Calculated properties

[MACE-MPA-0 (machine-learned potential)] Bi₂AlFeO₆ (R3) (remark: not the ground state): bulk modulus = 105 GPa
[GGA-PBE] TiW₂NbO₈ (Pmmm): bulk modulus = 249 GPa
[SevenNet-0+D3(BJ) (machine-learned potential)] GaLuO3 (C2/m): bulk modulus = 134 GPa
[rVV10] CrNbS4 (P-6m2) (remark: doubtful): bulk modulus = 53 GPa
[MACE-MPA-0 (machine-learned potential)] lithium gallium diselenide (LiGaSe₂) (Ibam): bulk modulus = 17 GPa
[SevenNet-0 (machine-learned potential)] BaGdSi₄ (Immm) (remark: doubtful: it relaxed to a cell whose proportions differ from the given one's by over 8%): bulk modulus = 58 GPa
[r2SCAN+D3(BJ)] rock-salt muriate of potash (Fm-3m): bulk modulus = 22 GPa [measured: bulk modulus 17.4 GPa (ultrasonic)]
[MACE-MPA-0 (machine-learned potential)] Ga₄PAsSb₂ (I-4): bulk modulus = 56 GPa
[PET-OMAD-S (machine-learned potential)] BaLaBi₂Sb₂ (Cm): bulk modulus = 38 GPa
[GGA-PBEsol] MgAl₂ (Fd-3m): bulk modulus = 65 GPa
[MACE-MPA-0 (machine-learned potential)] BaPbSn2O6 (P4/mmm): bulk modulus = 137 GPa
[PET-OMat-S (machine-learned potential)] RuNiAl₃ (I4mm): bulk modulus = 158 GPa